{"formula": "two-step (AB) thermal ALD of Rh on single-crystal Rh(111), A = RhCl3, B = Zn(C2H5)2", "case": "doses: 10 Pa for 2 s then 100 Pa for 10 s, with 5 s purges", "xc": "a mean-field microkinetic model on RPBE//rev-vdW-DF2 (worse than guessing on published processes)", "remark": "this model missed its lab check; saturation is unsure, as dense layers rebuild the surface; self-limited growth, with solid C favoured; not yet steady", "net growth per cycle of rhodium at a deposition temperature of 100 °C [atoms/nm²]": 0.67}
{"formula": "thermal ALD of RhSi on Si-terminated MnP-type RhSi(011) (axes b < a < c) from Rh(CH2CHCH2)(CO)2, then SiHCl3, then H2", "case": "doses: 10 Pa for 2 s then 100 Pa for 10 s then 100 Pa for 10 s, with 5 s purges", "xc": "a mean-field microkinetic model on r2SCAN+rVV10//rev-vdW-DF2 (worse than guessing on published processes)", "remark": "this model missed its lab check; growth from the precursor alone may be false; the model has no sink for the precursor's carbon, so any that stays limits growth; unlimited, CVD-like growth from an endless supply of gas, off the film's composition, with solid C favoured", "net growth per cycle of rhodium at a deposition temperature of 400 °C [atoms/nm²]": 13, "net growth per cycle of silicon at a deposition temperature of 400 °C [atoms/nm²]": 2.9}